gaseous LaCl3(thf), name: trichloro(tetrahydrofuran)lanthanum by binary-encounter-Bethe (BEB) theory on Hartree-Fock orbitals with an ωB97M-V threshold (remark: not checked against measurements) → peak value of the total electron ionisation cross-section Q_ion 24.7 Å², incident electron energy at maximum ionization cross section 74 eV